According to PBEsol on HSE06 geometries, an O vacancy with added 2 H (charge +2; 0.9 Å into the amorphous Al2O3 from the interface at the Ga face (0001) of GaN; nearest its centre are H at 1.0 Å, H at 1.8 Å and Al at 1.8 Å) in a stack of (0001) GaN capped with Al2O3 (remark: atoms' shifts narrowly missed their lab check; one small model of the interface; the glass has partly ordered) has an initial-state N 1s binding-energy shift caused by the defect (one atom 3.4 Å from the defect's centre) of 0.59 eV, an initial-state Al 2p binding-energy shift caused by the defect (one atom 3.7 Å from the defect's centre) of 1.03 eV, an initial-state Al 2p binding-energy shift caused by the defect (one atom 3.8 Å from the defect's centre) of 1.07 eV, an initial-state N 1s binding-energy shift caused by the defect (one atom 3.8 Å from the defect's centre) of 0.50 eV, an initial-state Al 2p binding-energy shift caused by the defect (one atom 4.0 Å from the defect's centre) of 0.84 eV and an initial-state O 1s binding-energy shift caused by the defect (one atom 4.1 Å from the defect's centre) of 0.77 eV.

According to PBEsol on HSE06 geometries, interstitial H (charge +1; 4.7 Å into the amorphous Si3N4 from the interface at the N face (000-1) of Al0.25Ga0.75N; nearest its centre are H at 0.0 Å, N at 1.0 Å and N at 1.9 Å) in a stack of slab of Al0.25Ga0.75N with Si3N4-covered polar faces (remark: atoms' shifts narrowly missed their lab check; one small model of the interface) has an initial-state N 1s binding-energy shift caused by the defect (one atom 1.0 Å from the defect's centre) of 0.22 eV, an initial-state N 1s binding-energy shift caused by the defect (one atom 1.9 Å from the defect's centre) of 1.27 eV, an initial-state N 1s binding-energy shift caused by the defect (one atom 2.3 Å from the defect's centre) of 0.37 eV, an initial-state Si 2p binding-energy shift caused by the defect (one atom 2.3 Å from the defect's centre) of 1.05 eV, an initial-state Si 2p binding-energy shift caused by the defect (one atom 2.4 Å from the defect's centre, the lower in value of 2 sorts there) of -0.14 eV and an initial-state Si 2p binding-energy shift caused by the defect (one atom 2.4 Å from the defect's centre, the higher in value of 2 sorts there) of 0.45 eV.